First-principles data

HSE gives calcium replacing indium (CaIn) in D019 Ti₃In (space group P6₃/mmc, No. 194) (on 1 of 6 sublattice sites) (remark: doubtful: it includes the strain energy of another functional's geometry) a substitution energy of 3.55 eV.
r²SCAN+SOC gives antimony replacing tellurium (SbTe) in stannite Cu₂HgSiTe₄ (space group I4̄2m, No. 121) (on 1 of 16 sublattice sites) (remark: doubtful: it includes the strain energy of another functional's geometry) a substitution energy of 0.68 eV.
HSE predicts that Pb substituting for Sn (next to 3 Ge and 1 Sn) in Sn5SiGe6 (space group P1) (1 in 10) (remark: doubtful: it includes the strain energy of another functional's geometry) has a substitution energy of 0.54 eV.
r²SCAN+SOC gives hafnium replacing yttrium (HfY) in monoclinic Y₂Al₃Si₂ (space group C2/m, No. 12) (on 1 of 8 sublattice sites) (remark: doubtful: it includes the strain energy of another functional's geometry) a substitution energy of 0.69 eV.
r²SCAN+rVV10 gives manganese replacing nickel (MnNi) in tetragonal PtNiCu₂ (space group I4/mmm, No. 139) (on 1 of 8 sublattice sites) (remark: doubtful: it includes the strain energy of another functional's geometry) a substitution energy of -1.27 eV.
PET-MAD-S 1.6+D3(BJ) (machine-learned potential) predicts that molybdenum replacing hafnium (MoHf) in tetragonal ordered Hf₀.₂Zr₀.₈Zn (space group P4/mmm, No. 123) (on 1 of 4 sublattice sites) has a substitution energy of 1.21 eV.
r²SCAN gives platinum replacing gold (PtAu) in tetragonal Nb₃Au₂ (space group I4/mmm, No. 139) (on 1 of 10 sublattice sites) a substitution energy of -0.71 eV.
r²SCAN gives gallium replacing zinc (GaZn) in tetragonal Ti₂RuZn (space group P4/mmm, No. 123) (on 1 of 8 sublattice sites) a substitution energy of -0.55 eV.
GGA-PBEsol gives lithium replacing copper (LiCu) in monoclinic Ca₄Cu (space group Cc, No. 9) (on 1 of 6 sublattice sites) a substitution energy of 0.10 eV.
r²SCAN+rVV10 predicts that tantalum replacing niobium (TaNb) (site 1 of 3) in tetragonal Zr₃Nb₃C₂N₄ (space group P4mm, No. 99) (on 1 of 12 sublattice sites) (remark: doubtful: it includes the strain energy of another functional's geometry) has a substitution energy of 0.12 eV.
HSE06+D3(BJ) gives Si substituting for Se (site 2 of 2) in NbSe2 (space group P63/mmc) (1 in 32) (remark: doubtful: it includes the strain energy of another functional's geometry) a substitution energy of 2.81 eV.
LDA predicts that gallium replacing aluminum (GaAl) (10-fold site) in delta-FeAl₃Si₂ (space group Pbcn, No. 60) (on 1 of 12 sublattice sites) has a substitution energy of 0.21 eV.
HSE gives boron replacing gallium (BGa) in trigonal GaAl₃N₂P₂ (space group P3m1, No. 156) (on 1 of 4 sublattice sites) (remark: doubtful: it includes the strain energy of another functional's geometry) a substitution energy of -0.78 eV.
GGA-PBEsol predicts that Mn substituting for Mg in MgCu2Zn4 (space group I4/mmm) (1 in 4) has a substitution energy of 0.75 eV.
LDA gives cadmium replacing aluminum (CdAl) (5-fold site) in orthorhombic Al₂SiO₅ (space group Pnnm, No. 58) (on 1 of 8 sublattice sites) (remark: doubtful: it includes the strain energy of another functional's geometry) a substitution energy of 8.23 eV.
r²SCAN+D3(BJ) gives gold replacing silver (AuAg) (site 2 of 3) in tetragonal Ca₄MgAg₃ (space group P4/mmm, No. 123) (on 1 of 12 sublattice sites) a substitution energy of -1.05 eV.
GGA-PBEsol gives As substituting for Sb in GaAlSb2 (space group C222) (1 in 16) a substitution energy of -0.14 eV.
r²SCAN gives Be substituting for Al (site 1 of 2) in In3Ga3Al2As8 (space group Cm) (1 in 6) (remark: doubtful: it includes the strain energy of another functional's geometry) a substitution energy of 1.47 eV.
PET-MAD-S 1.6 (machine-learned potential) predicts that Nb substituting for Zr in Zr2PdAl3 (space group R-3m) (1 in 8) has a substitution energy of 0.49 eV.
GGA-PBEsol gives gallium replacing copper (GaCu) (site 1 of 2) in D0a Cu₃Al (on 1 of 24 sublattice sites) a substitution energy of 0.05 eV.
r²SCAN predicts that O substituting for N in U2N2Te (space group I4/mmm) (1 in 10) (remark: doubtful: it includes the strain energy of another functional's geometry) has a substitution energy of -2.64 eV.
MACE-MPA-0 (machine-learned potential) gives lanthanum replacing barium (LaBa) in orthorhombic BaSc₂ZrO₆ (space group Pmn2₁, No. 31) (on 1 of 4 sublattice sites) a substitution energy of -1.63 eV.
rev-vdW-DF2 predicts that scandium replacing copper (ScCu) in stannite Cu₂CdSnSe₄ (on 1 of 10 sublattice sites) (remark: doubtful: it includes the strain energy of another functional's geometry) has a substitution energy of -1.98 eV.
GGA-PBEsol predicts that Sn substituting for Pt in A15 V3Pt (space group Pm-3n) (1 in 8) has a substitution energy of 1.36 eV.